First-principles data

compound & symmetry & system & theory & remark & result \\
\hline
cubic YRhTe(110) & F$\bar{4}$3m & - & RPBE & - & adsorption energy of atomic hydrogen at the GGA-RPBE level -0.21 eV \\
Sr2Ni & P-3m1 & (0001) surface, slab: large & RPBE & - & adsorption energy of atomic hydrogen at the GGA-RPBE level -0.63 eV; CO adsorption energy (RPBE) -0.78 eV; DFT-RPBE adsorption energy of atomic hydrogen minus that of CO 0.15 eV \\
orthorhombic NiCu$_{17}$Ge$_{2}$(001) & Pmm2 & - & RPBE & - & adsorption energy of atomic hydrogen at the GGA-RPBE level -0.46 eV; OH adsorption energy (RPBE) -0.17 eV; DFT-RPBE adsorption energy of atomic hydrogen minus that of OH -0.29 eV \\
RbAcSiO4 & Pnma & (210) surface & RPBE & relaxed again to a c axis 10% longer than its try's & adsorption energy of atomic hydrogen at the GGA-RPBE level 1.19 eV \\